Simulation summary

GGA-PBEsol predicts that an ordered alloy formed by replacing 1 out of every 16 Mo atoms with Ta in Mo (Im3̄m) (neutral Mo₁₅Ta supercell, space group Pm-3m) has a lattice constant a_avg expressed for the parent unit cell of 3.139 Å.
RPBE gives an ordered alloy formed by replacing 1 out of every 16 W atoms with La in W (Im3̄m) (neutral W₁₅La supercell, space group Pm-3m) a lattice constant a_avg expressed for the parent unit cell of 3.231 Å.
r²SCAN predicts that an ordered alloy formed by replacing 1 out of every 16 Ru atoms with Ni in Ru (P6₃/mmc) (neutral Ru₁₅Ni supercell, space group P6̄m2) has a lattice constant a_avg expressed for the parent unit cell of 2.694 Å and an average lattice parameter c referred to the host unit cell of 4.243 Å.